Simulation summary

Crystal  Space group  Method  Remark  Formation enthalpy [eV atom⁻¹]  experimental value
Al₃Ca₂  Fdd2, orthorhombic  optB88-vdW  -  -0.37  -
AlCu₂  P3̄m1, trigonal  PBEsol+D3  -  -0.22  AlCu2 (phase not stated): formation enthalpy = -16.5 kcal/mol (298 K)
ZrAu₂P₂  P3̄m1, trigonal  PET-OMat-S (machine-learned potential)  -  -0.40  -
NbCu2  Immm  SCAN  -  0.12  -
ZrGd₃O  P4̄m2, tetragonal  PBEsol  -  -1.15  -
GaAgHf  Amm2, orthorhombic  PBEsol  -  -0.30  -
Ag₂Pd₄SrBa₃  C2, monoclinic  vdW-DF-cx  doubtful: it includes the strain energy of another functional's geometry  -0.48  -
Al₂Zn₂MgBa  P3̄m1, trigonal  GAM  -  0.18  -
IrMn₂Ge  P4/mmm, tetragonal  MS-B86bl  -  -0.26  -
Nb₂TaSb₃  Imm2, orthorhombic  SevenNet-l3i5+D3(BJ) (machine-learned potential)  -  -0.13  -
ordered AuMg₀.₅Zn₀.₅  P4/mmm, tetragonal  SOGGA  -  -0.40  -
AlZn₂Au₃  Cmmm, orthorhombic  PBEsol  -  -0.27  -
AgSc₅Se₈  F4̄3m, cubic  PET-MAD-S 1.6 (machine-learned potential)  -  -1.73  -
ZnCuBa₄  P4/mmm, tetragonal  PET-OMat-S (machine-learned potential)  -  -0.05  -
Fe2InB2  Cmmm  PBEsol  not the ground state  -0.18  -
Pt₃ZnY₂  R3̄m, rhombohedral  MS1  -  -1.10  -